DFT results

With HISS, we obtain for OsPuB4 [Cmmm, #65] (remark: not the ground state) a theoretical band gap of 0.0 eV.
With r²SCAN, we obtain for a (111) slab of cubic magnesium germanide (t_film = 7.4 Å) a γ_surf of 0.7 J/m2.
Calculations on a (100) slab of Al2GaTi3 (approximately 8 Å in thickness, {112}-oriented in the parent tetragonal frame, germanium in place of the outermost aluminum) with GGA-PBEsol yield a work function of 4.0 eV.
With HSEsol, we obtain for a (101) slab of Al5Sc4Mg [P4/mmm, #123] (t_film = 6.2 Å) a work function of 3.8 eV.